Cd3S2Te (Cm, No. 8) (+1.5% (001) biaxial strain) was studied in HSE, where its theoretical bandgap equals 1.4 eV.

Within PET-OMat-S (machine-learned potential), CsVCl3 (cesium trichlorovanadate(II)) (P6_3/mmc, No. 194) (+1% (0001) biaxial strain) is found to have a strain energy E_s of 0.499 meV per atom and an avg. in-plane stress (+ = tension) of 0.267 GPa.

Within GGA-PBEsol, ordered Sn0.6Ge0.1Si0.3 (R3m, No. 160) is found to have a formation enthalpy of 0.1 eV per atom.

Within r²SCAN+D3(BJ), C14H8Fe2N6O4S4 (P-1) is found to have a magnetic moment of 0.1 Bohr magnetons per atom.

Cs3RbNa2BiAs (P3m1, No. 156) was studied in r²SCAN+D3(BJ), where its theoretical bandgap equals 0.5 eV.

the Mo-Rh-Co-Ir compound Mo4Rh8Co3Ir (Cm, No. 8) was studied in BEEF-vdW (remark: doubtful: it includes the strain energy of another functional's geometry), where its formation enthalpy equals -0.2 eV per atom.

MnAl2PbO6 (R3) was studied in HISS (remark: not the ground state), where its max. atomic spin moment m_s equals 2.822 μB.

Within r²SCAN-L, Na2SnMoN4 (sodium tin molybdenum nitride) (I-4, No. 82) is found to have an average volume per atom of 15 Å³ per atom.